Crystal & System & Theory & Remark & Activation energy from the local Arrhenius slope for gaseous product desorption at 250 °C [eV] & log10 k$_{des}$ (k$_{des}$ in s⁻¹) for the gaseous product at 250 °C \\
\hline
dehydrated a-SiO$_2$ (1.4 free OH nm⁻², strained and exposed Si) & reaction O-H* + GeCl4 → O-GeCl3* + HCl, in-plane cell area 1.45 nm², pressure of the gas 10 Pa & transition-state theory on rev-vdW-DF2//r2SCAN+rVV10 & not checked against measurements; one patch of a glass that a learned potential made; the slab has a lower form & 0.17 & 12.7 \\